GGA-PBEsol predicts that Fr4Mg2Se3S [Cm] has a ΔE<sub>f</sub> of -1.21 eV atom⁻¹. HSE predicts that Ba<sub>2</sub>SnPbRh<sub>2</sub>Ge<sub>4</sub> [Amm2] has a ΔE<sub>f</sub> of -0.59 eV atom⁻¹. PBEsol+D3(BJ) gives ordered SrTe<sub>0.75</sub>S<sub>0.25</sub> [Pm-3m] a ΔE<sub>f</sub> of -1.84 eV atom⁻¹. r²SCAN predicts that an isolated sheet of VPt<sub>2</sub>S<sub>4</sub>Te<sub>2</sub> [C2/m] (1L) (remark: doubtful: it includes the strain energy of another functional's geometry) has a ΔE<sub>f</sub> of -0.47 eV atom⁻¹. GGA-PBEsol gives Ti<sub>6</sub>Mo<sub>3</sub>WRh<sub>2</sub> [I4mm] a ΔE<sub>f</sub> of -0.34 eV atom⁻¹. SCAN gives ordered CdS<sub>0.25</sub>Te<sub>0.75</sub> [P-43m] (remark: doubtful: it includes the strain energy of another functional's geometry) a ΔE<sub>f</sub> of -0.53 eV atom⁻¹. r²SCAN gives HgZnS2 [Pmc21] a ΔE<sub>f</sub> of -0.60 eV atom⁻¹. PET-OMat-S (machine-learned potential) gives Cs<sub>4</sub>IrRhBr<sub>10</sub> [I4/mmm] a ΔE<sub>f</sub> of -1.20 eV atom⁻¹.